## tetragonal HfCrAl6 (space group P4/mmm), magnetic moments in a 120° spiral
LDA results
DOS near E_F (about ±0.4 eV): 0.462 states/eV per atom
largest local magnetic moment (spin contribution): 1.138 Bohr magnetons

## orthorhombic BaNiGe2 (space group Cmcm)
MACE-MPA-0 (machine-learned potential) results
modulus of rigidity (Hill average): 29.89 GPa
polycrystalline Young's modulus (Hill): 76.24 GPa
VRH Poisson's ratio: 0.275
longitudinal sound velocity v_l (polycrystalline): 3.888 km/s
isotropic aggregate V_S: 2.166 km/s
θ_D^el: 255.3 K